Computed values

With binary-encounter-Bethe (BEB) theory on G0W0 levels//ωB97X-D3(BJ), we obtain for gaseous Ni(allyl) (name: (allyl)nickel) (remark: not checked against measurements) a σ_ion (total, electron impact, 8 eV) of 0.157 Å², a σ_ion (total, electron impact, 10 eV) of 0.804 Å², a σ_ion (total, electron impact, 12 eV) of 1.58 Å², a σ_ion (total, electron impact, 15 eV) of 3.08 Å², a σ_ion (total, electron impact, 20 eV) of 5.68 Å² and a σ_ion (total, electron impact, 30 eV) of 9.37 Å².